Calculated properties

1. monoclinic ordered Zr0.5Ti0.5S2 in C2/m: DFT (PBEsol) (remark: doubtful: the gap is so narrow that the bands may be crossed or inverted) theoretical Eg 0.14 eV
2. orthorhombic LiSiNO in Pmmn: PBE0-1/3 theoretical Eg 7.12 eV